Within r2SCAN, SrLaMg4 in F-43m is found to have a 450 nm reflectance of 44 %, a 550 nm reflectance of 66 %, a 633 nm reflectance of 76 % and a 650 nm reflectance of 75 %.
Ni2GaAl3 in P-4m2 was studied in r2SCAN, where its 450 nm reflectance equals 38 %, its 550 nm reflectance equals 50 %, its 633 nm reflectance equals 68 % and its 650 nm reflectance equals 72 %.
Within r2SCAN, orthorhombic Ba2ZnGa3 in Fmmm is found to have a 450 nm reflectance of 42 %, a 550 nm reflectance of 31 %, a 633 nm reflectance of 53 % and a 650 nm reflectance of 55 %.
Within r2SCAN, orthorhombic Ni5CuZn6 in Cmmm is found to have a 450 nm reflectance of 39 %, a 550 nm reflectance of 53 %, a 633 nm reflectance of 61 % and a 650 nm reflectance of 63 %.
Within r2SCAN, Mg3Cu8In in P3m1 is found to have a 450 nm reflectance of 64 %, a 550 nm reflectance of 67 %, a 633 nm reflectance of 72 % and a 650 nm reflectance of 73 %.
Within r2SCAN, monoclinic Sc2Ni2Al in C2/c is found to have a 450 nm reflectance of 52 %, a 550 nm reflectance of 52 %, a 633 nm reflectance of 55 % and a 650 nm reflectance of 56 %.
Within r2SCAN+rVV10, La2ScTe2S2 in I4/mmm is found to have a 450 nm reflectance of 35 %, a 550 nm reflectance of 30 %, a 633 nm reflectance of 25 % and a 650 nm reflectance of 24 %.
YZr2Rh in Immm was studied in r2SCAN, where its 450 nm reflectance equals 53 %, its 550 nm reflectance equals 57 %, its 633 nm reflectance equals 59 % and its 650 nm reflectance equals 59 %.
Within r2SCAN, orthorhombic YSc5Pt6 in Cmmm is found to have a 450 nm reflectance of 21 %, a 550 nm reflectance of 55 %, a 633 nm reflectance of 59 % and a 650 nm reflectance of 61 %.
Within r2SCAN, NiAl in R-3 is found to have a 450 nm reflectance of 47 %, a 550 nm reflectance of 46 %, a 633 nm reflectance of 48 % and a 650 nm reflectance of 50 %.
La3Rh2CuIn3 in P-62m was studied in r2SCAN, where its 450 nm reflectance equals 52 %, its 550 nm reflectance equals 55 %, its 633 nm reflectance equals 56 % and its 650 nm reflectance equals 57 %.
Within r2SCAN, monoclinic Ti3NbN in C2/m is found to have a 450 nm reflectance of 51 %, a 550 nm reflectance of 55 %, a 633 nm reflectance of 58 % and a 650 nm reflectance of 58 %.